| Compound | Space group | Case | Functional | Remark | Result |
|---|---|---|---|---|---|
| tetragonal Cu₂NF | No. 115 | at 5 gigapascals | r2SCAN+rVV10 | - | mean density of states in a window of roughly ±0.2 eV centred on EF 0.301 states/eV per atom; average electron speed at the Fermi level 3.710 10⁵ m/s |
| SnGe6C | P3m1 | +2% uniaxial strain along [0001] | DFT (PBEsol) | - | mean density of states in a window of roughly ±0.2 eV centred on EF 0.071 states/eV per atom; strain-induced change in total energy 4.342 meV/atom; σ_uniaxial (tensile > 0) 3.251 GPa |
| monoclinic CdIn₂SnSb₄ | No. 8 | - | DFT (PBE) | doubtful | mean density of states in a window of roughly ±0.2 eV centred on EF 0.044 states/eV per atom |
| ScAg2In | Fm-3m | on the lattice of ScAg2Al | WC | - | mean density of states in a window of roughly ±0.2 eV centred on EF 0.355 states/eV per atom; average electron speed at the Fermi level 6.450 10⁵ m/s |
| orthorhombic Zr₂TiVSi₄ | No. 25 | at 3 gigapascals | DFT (PBEsol) | - | mean density of states in a window of roughly ±0.2 eV centred on EF 0.510 states/eV per atom |
| trigonal InB₂P₃ | No. 156 | - | DFT (PBEsol) | - | mean density of states in a window of roughly ±0.2 eV centred on EF 0.230 states/eV per atom |
| tetragonal Cu₃Ag₃Sn₂ | No. 99 | -3% (001) biaxial strain | r2SCAN meta-GGA | - | mean density of states in a window of roughly ±0.2 eV centred on EF 0.258 states/eV per atom; strain-induced change in total energy 5.804 meV/atom; average in-plane stress (tensile positive) -2.055 GPa |
| WC | P63mc | -1% biaxial strain in the (0001) plane | DFT (PBEsol) | - | mean density of states in a window of roughly ±0.2 eV centred on EF 0.406 states/eV per atom; strain-induced change in total energy 2.162 meV/atom; average in-plane stress (tensile positive) -2.405 GPa |
| monoclinic NbSnPtS₆ | No. 8 | -0.8% (010) biaxial strain | vdW-DF-cx | - | mean density of states in a window of roughly ±0.2 eV centred on EF 0.416 states/eV per atom |
| Ga | Cmce | +1.6% uniaxial strain along [010] | DFT (PBEsol) | - | mean density of states in a window of roughly ±0.2 eV centred on EF 0.200 states/eV per atom; strain-induced change in total energy 1.782 meV/atom; σ_uniaxial (tensile > 0) 1.822 GPa |
| BaReO3 | Pm-3m | - | DFT (PBE) | - | mean density of states in a window of roughly ±0.2 eV centred on EF 0.607 states/eV per atom |
| VOTe | Pmn21 | on the lattice of TaOTe | DFT (PBEsol) | - | mean density of states in a window of roughly ±0.2 eV centred on EF 0.604 states/eV per atom; spin polarization near EF 70.36 %; max. atomic spin moment ms 1.232 μ_B |